First-principles data

crystal; space group; case; theory; remark; eQV_zz/h for the potassium-39 nucleus [MHz]; spin density integrated over the atom's Voronoi cell [electrons]
alpha-quartz SiO2; #154; substitutional zirconium impurity at the silicon site paired with potassium in an interstitial position, charge 0, spin 1/2, about C1 symmetry, nucleus: K with 8 O at 2.43 to 3.04 Å, part of the defect, 3.22 Å from the atom with the most spin; DD-PBE0 on HSE06 geometries; this charge is never the stable one; -5.07; 0.008